First-principles data

DFT (PBEsol) run on Li2O (Fm-3m) finished: direction-averaged hole mass mh (harmonic mean) = 1.339 m_0
DFT (PBEsol) run on GdScTe2 (#166), +1.6% [1-100] uniaxial strain finished: ⟨vF⟩ = 2.969 10⁵ m/s, largest local magnetic moment (spin contribution) = 6.672 μ_B, elastic strain energy = 0.734 meV/atom, uniaxial normal stress (compression negative) = 0.656 GPa